r²SCAN+rVV10 gives PtCoO2(0001) on hafnium(0001), lattice match 2 a work of separation of 7.54 J/m², a shortest distance across of 2.47 Å and a contact potential of 0.713 eV.
HSE06 + spin-orbit coupling predicts that Ge/Si0.6875Ge0.3125 on Si(001) has an electron barrier from the first layer into the second of -0.291 eV, a hole barrier from the first layer into the second of 0.731 eV, a calculated first layer's gap of 0.455 eV and a calculated second layer's gap of 0.896 eV.
HSE06 with r²SCAN's spin-orbit shift gives the 2D heterostructure indium oxychloride/PtSTe a calculated lower sheet's gap of 1.23 eV and a calculated upper sheet's gap of 4.25 eV.
r²SCAN+rVV10 predicts that lithium phosphide (0001) on indium nitride (0001)A has a work of separation of 1.90 J/m² and a shortest distance across of 2.02 Å.
r²SCAN+rVV10 gives gallium phosphide (100) on strontium orthotitanate (001) a work of separation of 1.23 J/m², a shortest distance across of 1.90 Å and an interface dipole of 2.98 eV.
r²SCAN+rVV10 with HSE06 band edges predicts that a film of tantalum diboride (0001) on beryllium aluminate (100), lattice match 2 (remark: this method failed a lab check: a barrier's change between two metals on one substrate) has an electron barrier of 4.41 eV and a hole barrier of 3.99 eV.
r²SCAN+rVV10 gives boron phosphide (110) on lanthanum scandate (100) a work of separation of 1.94 J/m², a shortest distance across of 1.46 Å and an interface dipole of 2.33 eV.
r²SCAN+rVV10 predicts that the niobium diselenide/monolayer indium monoselenide contact has a unrelaxed work of separation of 0.249 J/m², a spacing of 3.38 Å, a work function of the contact of 5.80 eV and a change of vacuum level on adding the sheet of -0.207 eV.